Task: estimate the r2SCAN result for LiPaPt6 [P4/mmm].
Answer: bare Drude plasma energy 4.30 eV, minimum unscreened ħω_p over polarizations 3.93 eV, lowest plasmon energy 23.66 eV, solar absorptance α_s (opaque) 43 %, daylight transmittance of a 10 nm film 15 % and spectral width of the indefinite-permittivity range 0.00 eV

Task: estimate the r2SCAN+U result for Sc2VO5 [Pna2_1].
Answer: electron band mass 3.30 m_e